Calculations on a (110) film of Ba2AuSb (about 12 Å thick (on the ordered crystal's own axes), with P for the outermost Sb) with PBEsol yield an electron affinity χ of 2.42 eV.
Calculations on a Zn-for-Au substitution (Zn$_{Au}$) in Ba$_{5}$Au$_{2}$O$_{8}$ (I4/mmm, No. 139) (1 of 4 replaced) with PBEsol yield a substitution energy E$_{sub}$ of -0.45 eV.
Calculations on a Te-for-Se substitution (Te$_{Se}$) in a sheet of Ta$_{2}$BSe$_{2}$ (1 of 14 replaced) with optB88-vdW (remark: doubtful) yield a work function of 5.28 eV.
With HSE06, we obtain for the (100) GaAlP$_{2}$ surface (C2/m, No. 12) (19.3 Å thick layer) a nearest-neighbor distance averaged over all atoms of 2.316 Å, a film thickness t from the outermost nuclear positions of 18.15 Å and a shortest interatomic distance d$_{min}$ of 2.199 Å.